| Formula | Space group | Functional | Remark | Energy of formation [eV/atom] |
|---|---|---|---|---|
| HfZrTi2Pd2 | I4/mmm | PBEsol | - | -0.47 |
| ScTaC2 | Pmmn | PET-MAD-S 1.6 (machine-learned potential) | - | -0.82 |
| Y2Cu2Ga | Immm | BEEF-vdW | doubtful: it includes the strain energy of another functional's geometry | -0.39 |
| Cd3Zn3Te2S2Se2 | Cm | r2SCAN | - | -0.71 |
| ScMoC2 | P63/mmc | HSE06 | doubtful: it includes the strain energy of another functional's geometry | -0.43 |
| Cu6TaVTe8 | P-4m2 | HSE06 | doubtful: it includes the strain energy of another functional's geometry | -0.38 |
| LaIrCoP2 | I-4m2 | LDA | doubtful: it includes the strain energy of another functional's geometry | -1.02 |
| BaSrLa8Mg2 | I4/mmm | SevenNet-l3i5 (machine-learned potential) | - | 0.02 |
| Hg2Zn5S6Se | Cm | PBEsol+D3(BJ) | doubtful: it includes the strain energy of another functional's geometry | -0.63 |
| Y2OBr2 | C2/m | LDA | doubtful: it includes the strain energy of another functional's geometry | -2.56 |
| ZrTiV2Mo4N8 | C2/m | r2SCAN+SOC | doubtful: it includes the strain energy of another functional's geometry | -0.93 |
| WRh3 | I4/mmm | HSE06 | doubtful: it includes the strain energy of another functional's geometry | -0.32 |